Computed values

## Tl3YSc2Te6 (C2/m, #12)
HSE06 results
calculated electronic band gap: 0.69 eV

## RbSrTaSe4 (P21/m)
r²SCAN+rVV10 results
average Bader charge of Rb: 0.83 e
average Bader charge of Sr: 1.54 e
average Bader charge of Ta: 1.80 e
average Bader charge of Se: -1.04 e

## ZnIn2GaSn2 (Ibam, #72)
r2SCAN results
3d-projected electron count per Zn site in the occupied bands: 10
EF-referenced center of mass of the occupied Zn 3d partial DOS: -7.63 eV
5s-projected electron count per In site in the occupied bands: 1.5
EF-referenced center of mass of the occupied In 5s partial DOS: -4.31 eV
5p-projected electron count per In site in the occupied bands: 1.5
EF-referenced center of mass of the occupied In 5p partial DOS: -3.86 eV

## Fr2Cu2Cl5 (Imma)
r²SCAN+rVV10 results
DOS at the Fermi level (SOC included): 0.26 per eV per atom